kotulskite (PdTe) (space group P63/mmc), neutral Pd vacancy, 32-atom cell / PBEsol / mean density of states in a window of roughly ±0.4 eV centred on E_F 0.514 states/eV per atom
CdCu₂Ca₅ (space group I4/mcm, #140) / r2SCAN / mean density of states in a window of roughly ±0.4 eV centred on E_F 0.654 states/eV per atom
Ti₃NbHfC₅ (space group R3m, #160), neutral H at an interstitial site (Hᵢ), periodic cell with 40 atoms / HSE12 / mean density of states in a window of roughly ±0.4 eV centred on E_F 0.162 states/eV per atom
PtHf₁₀Sb₅ (space group C2, #5), neutral Sb on the Hf site (Sb_Hf) (15-fold site), periodic cell with 32 atoms / r2SCAN / mean density of states in a window of roughly ±0.4 eV centred on E_F 0.590 states/eV per atom
Pt4SSe2Te5 (space group P3m1), neutral Se vacancy (site 2 of 2), 36-atom cell / HSE12s / mean density of states in a window of roughly ±0.4 eV centred on E_F 0.316 states/eV per atom
Ti3Fe8Al (space group P3m1) / PBEsol / mean density of states in a window of roughly ±0.4 eV centred on E_F 1.171 states/eV per atom / electron spin polarization in an energy window around E_F -6.00 % / largest local magnetic moment (spin contribution) 1.177 μ_B
Al₅Cu₇Zr (space group C2, #5), neutral Cu vacancy defect (Vac_Cu) (site 1 of 3), periodic cell with 26 atoms / optB86b-vdW / mean density of states in a window of roughly ±0.4 eV centred on E_F 0.337 states/eV per atom
Pd₅YSi (space group P4/mmm, #123) / r²SCAN+rVV10 / mean density of states in a window of roughly ±0.4 eV centred on E_F 0.161 states/eV per atom
NiY₂Si₂ (space group C2/m, #12) / PBEsol / mean density of states in a window of roughly ±0.4 eV centred on E_F 0.661 states/eV per atom
A15 niobium-germanium (space group Pm3̄n, #223), Nb-site Mg (Mg_Nb), Mg doping level: 16.7% / HISS / mean density of states in a window of roughly ±0.4 eV centred on E_F 0.455 states/eV per atom
Nb₄BaO₆ (space group P4/mmm, #123) / r²SCAN+SOC / mean density of states in a window of roughly ±0.4 eV centred on E_F 0.231 states/eV per atom
1T-hafnium ditelluride, Hf-site Gd (Gd_Hf), 1 of 9 replaced / r²SCAN+D3(BJ) / mean density of states in a window of roughly ±0.4 eV centred on E_F 0.180 states/eV per atom / electron spin polarization in an energy window around E_F 0.66 % / total spin magnetic moment of the cell 6.946 μ_B / largest local magnetic moment (spin contribution) 7.061 μ_B